hexagonal K5AgS3 [P-62m, no. 189] (keeping the K5AgSe3 lattice) was studied in GGA-PBEsol (remark: without LO-TO splitting), where its highest zone-center phonon frequency equals 237 cm⁻¹.

trigonal Be2YNbSi2 [P-3m1, no. 164] was studied in MACE-MPA-0 (machine-learned potential), where its shear modulus (Hill average) equals 110.3 GPa, its Young's modulus (Hill average) equals 255.9 GPa, its elastic constant C11 equals 271.1 GPa, its elastic constant C12 equals 55.03 GPa, its elastic constant C13 equals 68.89 GPa and its elastic constant C33 equals 206.7 GPa.

Within HSE03, rhombohedral B2Al3As3Sb2 [R3m, no. 160] is found to have a calculated band gap of 0.00 eV.

Within GW (G₀W₀@PBEsol), Li2S [Fm-3m] (on the lattice of Li2Se) is found to have a calculated band gap of 5.08 eV.